Computed values

| crystal | symmetry | case | method | remark | calculated energy gap [eV] | measured |
|---|---|---|---|---|---|---|
| IrNb5 | Cmmm, No. 65 | constrained to the V5Ir lattice | hybrid DFT (HSE06) | - | 0.00 | - |
| Ir5Re | Cmmm, No. 65 | under biaxial strain of +3% in the (001) plane, other dimensions fixed | hybrid DFT (HSE06) | - | 0.00 | - |
| SnHgCuNaSSe3 | P1, No. 1 | - | PBEsol0 | - | 1.51 | - |
| ScRbTe2 | R3m, No. 160 | - | M06 | - | 2.35 | - |
| Ba2Cs2AsSb | P4mm, No. 99 | - | hybrid DFT (HSE06) | - | 1.46 | - |
| Os3Ti2P2 | R3m, No. 160 | - | WC | doubtful: the gap is so narrow that the bands may be crossed or inverted | 0.10 | - |
| BiLaO2Se | I4mm, No. 107 | constrained to the LaBiO2Te lattice | hybrid DFT (HSE06) | - | 1.69 | - |
| TaRhIr2 | P4/mmm | - | DFT (LDA) | - | 0.00 | - |
| TaNbAu | P4/nmm | on the lattice of TaNbPd | HSE12 | - | 0.00 | - |
| InAl2GaSb4 | I-4 | - | hybrid DFT (HSE06) | - | 1.25 | - |
| Zr2TeSe3Cl4 | Cm, No. 8 | - | rVV10 | - | 0.54 | - |
| ZrHfCSe | R3m, No. 160 | constrained to the HfZrCS lattice | hybrid DFT (HSE06) | - | 0.00 | - |
| hcp Pb | P63/mmc, No. 194 | initial space group C2/m | WC | - | 0.00 | Pb (Fm-3m): band gap = 0 eV (a metal, no gap) |
| Ir2PdSi2 | P4/mbm | on the lattice of Co2PdSi2 | r2SCAN+rVV10 | - | 0.00 | - |
| B3P2Bi | P3m1, No. 156 | - | HSEsol | - | 0.00 | - |
| HgCdTe2 | P-4m2, No. 115 | - | hybrid DFT (HSE06) | - | 0.69 | - |